We ran HSE06 on W on Hf's site next to a vacancy of O in monoclinic HfO2 (P21/c) (charge -2, spin 1, on the O site with 3 Hf at a mean 2.08 Å, about C1 symmetry, nucleus: Hf with 7 O at 2.05 to 2.26 Å, 3.73 Å from the atom with the most spin) (remark: hardly checked against measurements for such a metal; the ground state is unsure; the isotropic part lacks core polarization) and found that its ¹⁷⁷Hf Fermi contact hyperfine interaction is 5.44 MHz and its ¹⁷⁷Hf anisotropic hyperfine parameter b (A∥ = a + 2b) is 0.28 MHz.